First-principles data

## Mg₂SnZnO₄ (space group No. 6)
r2SCAN+rVV10 results
formation energy: -2.08 eV atom⁻¹

## Mg₅RhIn₂ (space group No. 38)
AM05 results
formation energy: -0.17 eV atom⁻¹

## MgZn₂Se₂Te (space group No. 36)
PBEsol+D3 results
remark: doubtful: it includes the strain energy of another functional's geometry
formation energy: -0.72 eV atom⁻¹

## MgAl2SnAs4 (space group I-42m)
r²SCAN results
formation energy: -0.51 eV atom⁻¹

## Cu2HfS3 (space group C2/m)
SOGGA results
remark: doubtful: it includes the strain energy of another functional's geometry
formation energy: -0.89 eV atom⁻¹

## RuPt₂Ni₂Al₅ (space group No. 99)
r2SCAN+rVV10 results
formation energy: -0.83 eV atom⁻¹

## ScFeGe (space group No. 139)
r²SCAN results
remark: doubtful: it includes the strain energy of another functional's geometry
formation energy: -0.47 eV atom⁻¹

## SrMgAg₂Ga₂ (space group No. 164)
AM05 results
remark: doubtful: it includes the strain energy of another functional's geometry
formation energy: -0.33 eV atom⁻¹

## Pd₈Zn₃P₂ (space group No. 65)
r²SCAN results
formation energy: -0.47 eV atom⁻¹

## SrLaPt₂As₂ (space group No. 164)
r2SCAN+SOC results
remark: doubtful: it includes the strain energy of another functional's geometry
formation energy: -1.31 eV atom⁻¹

## ordered CsK₀.₅Rb₀.₅Te₃ (space group No. 8)
HSE results
formation energy: -0.83 eV atom⁻¹

## CaBiSbO₄ (space group No. 8)
r²SCAN results
formation energy: -1.91 eV atom⁻¹

## Y₃Ir₂Pd (space group No. 65)
WC results
remark: doubtful: it includes the strain energy of another functional's geometry
formation energy: -0.84 eV atom⁻¹

## Si₈GeCSn₆ (space group No. 8)
PET-MAD-S 1.6 (machine-learned potential) results
formation energy: 0.27 eV atom⁻¹

## NiPd₇B₄ (space group No. 8)
r²SCAN results
formation energy: -0.24 eV atom⁻¹

## In6Al3GaP10 (space group Pm)
SevenNet-l3i5 (machine-learned potential) results
formation energy: -0.35 eV atom⁻¹

## Zr₂ZnO (space group No. 63)
LDA results
remark: doubtful: it includes the strain energy of another functional's geometry
formation energy: -1.59 eV atom⁻¹

## CrMn₂Al (space group No. 123)
MACE-MPA-0 (machine-learned potential) results
formation energy: -0.22 eV atom⁻¹

## CsKRhF6 (space group P3m1)
GGA-PBEsol results
formation energy: -2.22 eV atom⁻¹

## Mg₃Ni₂In₂ (space group No. 166)
rev-vdW-DF2 results
remark: doubtful: it includes the strain energy of another functional's geometry
formation energy: -0.18 eV atom⁻¹

## ordered Zr₁.₅Ti₀.₅CoGe (space group No. 6)
PET-OMat-S (machine-learned potential) results
formation energy: -0.58 eV atom⁻¹

## ordered NiTe₀.₅Se₁.₅ (space group No. 12)
rev-vdW-DF2 results
formation energy: -0.29 eV atom⁻¹

## Hf₃S₃Se₂Te (space group No. 8)
PET-OMAD-S (machine-learned potential) results
remark: doubtful: it includes the strain energy of another functional's geometry
formation energy: -1.38 eV atom⁻¹

## Sc₃Pd₂Al₄ (space group No. 174)
r²SCAN results
formation energy: -0.79 eV atom⁻¹

## Ta₃Nb₂V₂N₇ (space group No. 156)
GGA-PBEsol results
formation energy: -1.30 eV atom⁻¹

## V₂W₅ (space group No. 12)
r2SCAN+SOC results
remark: doubtful: it includes the strain energy of another functional's geometry
formation energy: -0.08 eV atom⁻¹

## ilmenite-type ZnSnO₃ (space group No. 148)
r²SCAN results
formation energy: -1.75 eV atom⁻¹

## PtNi₂CuAl₄ (space group No. 99)
vdW-DF results
remark: doubtful: it includes the strain energy of another functional's geometry
formation energy: -0.56 eV atom⁻¹

## K₂PtI₂Br₂ (space group No. 65)
MACE-MPA-0+D3(BJ) (machine-learned potential) results
formation energy: -1.26 eV atom⁻¹

## Co₅Al₃ (space group No. 65)
LDA results
remark: doubtful: it includes the strain energy of another functional's geometry
formation energy: -0.40 eV atom⁻¹

## Sc₅CuZn₄ (space group No. 123)
HSE results
remark: doubtful: it includes the strain energy of another functional's geometry
formation energy: -0.38 eV atom⁻¹

## GaAl2B2P4N (space group Imm2)
r²SCAN results
formation energy: -0.39 eV atom⁻¹